DFT results

InAl2P3 (space group Cmc21, #36) by MACE-MPA-0 (machine-learned potential) => volume 22.6 Å³ per atom